With DFT-LDA, we obtain for Ru incorporated on the Rh sublattice in Rh2Pd (I4/mmm) (1 in 18) a density of states within about 0.4 eV of the Fermi level of 1.583 states/eV per atom.
Calculations on a neutral Se vacancy (site 4 of 5) in ordered CdSe0.625Te0.375 (P3m1) (48-atom cell, from the pure elements) with PET-OMat-S (machine-learned potential) yield a formation energy of 2.87 eV.
With GGA-PBEsol, we obtain for a (110)-oriented surface of CaNbRh2 (P4/mmm) (6.7 Å film) a surface energy of 1.49 J/m2.
Calculations on a neutral O vacancy (4-fold site) in In6ReO12 (R-3) (38-atom cell) with r²SCAN yield a mean outward shift of the defect site's first shell of neighbours of 0.027 Å and a largest shift of a host atom of 0.409 Å.
With HSE, we obtain for Si incorporated on the Ga sublattice in GaGeO3 (P-31m) (1 in 6) (remark: doubtful: it includes the strain energy of another functional's geometry) a substitution energy of 0.32 eV.
Calculations on Mg substituting for V in VIr3 (Pm-3m) (12.5% Mg) with r²SCAN yield a lattice constant a of 3.816 Å, a mean distance from the doped site to its 12 nearest neighbours of 2.747 Å and a change in volume per atom of 0.498 %.
With r2SCAN+rVV10, we obtain for Zr incorporated on the Ta sublattice (next to 12 Co and 4 Ta) in ordered Ta0.75Nb0.25Co2 (P-4m2) (1 in 6) a substitution energy of -0.11 eV.
With r2SCAN+SOC, we obtain for the (010) surface of Pd2In (Pnma) (8.4 Å film) a surface energy of 1.34 J/m2.
With PET-OMat-S (machine-learned potential), we obtain for a (100)-oriented surface of Ni3Cu2Al5 (Cmmm) (6.1 Å film) a surface energy of 1.30 J/m2.
Calculations on a neutral Mg vacancy (next to 12 Mg) in Mg3Zr (P4/mmm) (48-atom cell, Zr-rich) with r²SCAN yield a formation energy of 1.14 eV.
Calculations on Ge substituting for Si in Ca2Pd3Si (R-3m) (25% Ge) with GGA-PBEsol yield a density of states within about 0.4 eV of the Fermi level of 0.370 states/eV per atom.
With GGA-PBEsol, we obtain for a sheet of MgZnSn6O8 a formation energy of -1.40 eV/atom.